Calculated properties

HSE06 + spin-orbit coupling run on tetragonal In2TeSe4 (I4/m), holes in the valence band finished: Seebeck coefficient S at T = 300 K and doping concentration 1e+18 cm⁻³ = 707 μV/K, Seebeck coefficient S at T = 300 K and doping concentration 1e+19 cm⁻³ = 509 μV/K, Seebeck coefficient S at T = 300 K and doping concentration 1e+20 cm⁻³ = 312 μV/K, Seebeck coefficient S at T = 300 K and doping concentration 1e+21 cm⁻³ = 129 μV/K
HSE06 + spin-orbit coupling run on tetragonal Cu2ZnSnS4 (I-42m), holes in the valence band finished: Seebeck coefficient S at T = 300 K and doping concentration 1e+18 cm⁻³ = 556 μV/K, Seebeck coefficient S at T = 300 K and doping concentration 1e+19 cm⁻³ = 361 μV/K, Seebeck coefficient S at T = 300 K and doping concentration 1e+20 cm⁻³ = 184 μV/K, Seebeck coefficient S at T = 300 K and doping concentration 1e+21 cm⁻³ = 64 μV/K
r2SCAN + spin-orbit coupling run on monoclinic LiCa2SiN3 (P2_1/c), holes in the valence band finished: Seebeck coefficient S at T = 300 K and doping concentration 1e+18 cm⁻³ = 759 μV/K, Seebeck coefficient S at T = 300 K and doping concentration 1e+19 cm⁻³ = 560 μV/K, Seebeck coefficient S at T = 300 K and doping concentration 1e+20 cm⁻³ = 362 μV/K, Seebeck coefficient S at T = 300 K and doping concentration 1e+21 cm⁻³ = 166 μV/K
HSE06 + spin-orbit coupling run on BaSr(SeO3)2 (R-3), holes finished: Seebeck coefficient S at T = 300 K and doping concentration 1e+18 cm⁻³ = 626 μV/K, Seebeck coefficient S at T = 300 K and doping concentration 1e+19 cm⁻³ = 428 μV/K, Seebeck coefficient S at T = 300 K and doping concentration 1e+20 cm⁻³ = 234 μV/K, Seebeck coefficient S at T = 300 K and doping concentration 1e+21 cm⁻³ = 77 μV/K
HSE06 + spin-orbit coupling run on orthorhombic Li2SiO3 (Cmc2_1), negative charge carriers (e⁻) finished: Seebeck coefficient S at T = 300 K and doping concentration 1e+18 cm⁻³ = -419 μV/K, Seebeck coefficient S at T = 300 K and doping concentration 1e+19 cm⁻³ = -226 μV/K, Seebeck coefficient S at T = 300 K and doping concentration 1e+20 cm⁻³ = -76 μV/K
r2SCAN + spin-orbit coupling run on Al2Ge2O7 (C2/c), holes (remark: The holes are so heavy that they may hop rather than move in bands, which the calculation assumes) finished: Seebeck coefficient S at T = 300 K and doping concentration 1e+18 cm⁻³ = 723 μV/K, Seebeck coefficient S at T = 300 K and doping concentration 1e+19 cm⁻³ = 525 μV/K, Seebeck coefficient S at T = 300 K and doping concentration 1e+20 cm⁻³ = 328 μV/K, Seebeck coefficient S at T = 300 K and doping concentration 1e+21 cm⁻³ = 144 μV/K
r2SCAN + spin-orbit coupling run on Ruddlesden-Popper Ba4Zr3S10 (I4/mmm), holes in the valence band (remark: The undoped crystal's own electrons and holes change the coefficient by 10 μV/K or more up to 10¹⁸ per cm³ at 600 K and up to 10¹⁹ at 900 K, and the second set's often at heavier doping and lower temperature too. Those values, of which some even have their sign reversed, hang on the gap, and on giving electrons and holes the same relaxation time. r2SCAN usually makes a gap too narrow. HSE06 gives these bands a gap of 1.18 eV) finished: Seebeck coefficient S at T = 300 K and doping concentration 1e+18 cm⁻³ = 648 μV/K, Seebeck coefficient S at T = 300 K and doping concentration 1e+19 cm⁻³ = 451 μV/K, Seebeck coefficient S at T = 300 K and doping concentration 1e+20 cm⁻³ = 268 μV/K, Seebeck coefficient S at T = 300 K and doping concentration 1e+21 cm⁻³ = 104 μV/K
HSE06 + spin-orbit coupling run on BaCu2GeSeS3 (P1), holes finished: Seebeck coefficient S at T = 300 K and doping concentration 1e+18 cm⁻³ = 435 μV/K, Seebeck coefficient S at T = 300 K and doping concentration 1e+19 cm⁻³ = 242 μV/K, Seebeck coefficient S at T = 300 K and doping concentration 1e+20 cm⁻³ = 85 μV/K, Seebeck coefficient S at T = 300 K and doping concentration 1e+21 cm⁻³ = 21 μV/K